{"formula": "Hf4WCr", "sg": "P4/mmm", "xc": "HSE06", "net spin moment [μ_B/atom]": 0.09}
{"formula": "Cr2Pt3", "sg": "I4/mmm", "xc": "LDA", "remark": "doubtful", "net spin moment [μ_B/atom]": 0.00}
{"formula": "CeSH", "sg": "P63/mmc, no. 194", "xc": "PBEsol", "net spin moment [μ_B/atom]": 0.31}
{"formula": "MoKCs2Br6", "sg": "Fm-3m, no. 225", "xc": "DD-r2SCANH", "net spin moment [μ_B/atom]": 0.30}
{"formula": "L12 Ni3Cr", "sg": "Pm-3m, no. 221", "xc": "WC", "net spin moment [μ_B/atom]": 0.57}
{"formula": "CrSbF6", "sg": "R-3, no. 148", "xc": "PBEsol+U", "net spin moment [μ_B/atom]": 0.38}
{"formula": "CoAuSr2Si2", "sg": "P-4m2, no. 115", "xc": "r2SCAN", "remark": "not the ground state", "net spin moment [μ_B/atom]": 0.23}
{"formula": "ZrV3S5Te3", "sg": "P3m1, no. 156", "xc": "HSE12s", "net spin moment [μ_B/atom]": 0.33}
{"formula": "PbCo2La2Si", "sg": "P4mm, no. 99", "case": "cell parameters taken from La2Co2GeSi", "xc": "PBEsol+SOC", "net spin moment [μ_B/atom]": 0.12}
{"formula": "GaNiPt2", "sg": "P4/mmm, no. 123", "case": "+6.75% [001]/[100] shear strain", "xc": "HSE06", "remark": "doubtful: the cells may be in different spin or electronic states, so their differences needn't come from the stated change", "net spin moment [μ_B/atom]": 0.26}
{"formula": "FeAgNaBr4", "sg": "P2/m, no. 10", "xc": "PBEsol+SOC", "net spin moment [μ_B/atom]": 0.57}
{"formula": "Fe2Pd3Au", "sg": "P4/mmm", "xc": "r2SCAN+rVV10", "net spin moment [μ_B/atom]": 1.22}
{"formula": "AlAgCo2", "sg": "P3m1, no. 156", "case": "uniaxial strain ε = +2% along [1-100]", "xc": "PBEsol", "net spin moment [μ_B/atom]": 0.78}
{"formula": "B2 FeCo", "case": "(110)-plane biaxial strain: -2.4%", "observed": "unstrained FeCo (CuZn type, Pm-3m): saturation moment per atom = 2.35 μB (0 K, ordered state)", "xc": "r2SCAN+rVV10", "net spin moment [μ_B/atom]": 2.38}
{"formula": "InNdOSe2", "sg": "P4/nmm, no. 129", "case": "at 3 gigapascals", "xc": "PBEsol", "net spin moment [μ_B/atom]": 0.57}
{"formula": "AlFeLa2O6", "sg": "I4/m, no. 87", "case": "(001)-plane biaxial strain: +1.5%", "xc": "HSE06", "remark": "not the ground state; doubtful: two programs disagree under PBEsol", "net spin moment [μ_B/atom]": 0.50}
{"formula": "AlCuCoIr", "sg": "F-43m, no. 216", "xc": "r2SCAN+SOC", "net spin moment [μ_B/atom]": 0.37}
{"formula": "Ni2FeMgC", "sg": "P4/mmm, no. 123", "case": "uniaxial strain ε = -1.5% along [100]", "xc": "PBEsol+SOC", "net spin moment [μ_B/atom]": 0.02}
{"formula": "FeCu2Pt", "sg": "P4/mmm", "xc": "BEEF-vdW", "net spin moment [μ_B/atom]": 0.87}
{"formula": "Zn4FeMn", "sg": "P4/mmm, no. 123", "xc": "PBEsol", "net spin moment [μ_B/atom]": 0.80}
{"formula": "L12 Fe3Ge", "case": "(001)-plane biaxial strain: +1.6%", "observed": "unstrained Fe3Ge (cubic L1_2 (ε1), Pm-3m): saturation moment per atom = 1.65 μB (0 K)", "xc": "BLYP", "net spin moment [μ_B/atom]": 1.63}
{"formula": "FeLaF6", "sg": "Fm-3m, no. 225", "case": "(110)-plane biaxial strain: +0.8%", "xc": "SCAN", "net spin moment [μ_B/atom]": 0.62}
{"formula": "Cu8Ni3Co", "sg": "P-3m1, no. 164", "xc": "OFR2", "net spin moment [μ_B/atom]": 0.23}
{"formula": "antiperovskite Co4N", "case": "(111)-plane biaxial strain: -3%", "xc": "AM05", "net spin moment [μ_B/atom]": 1.20}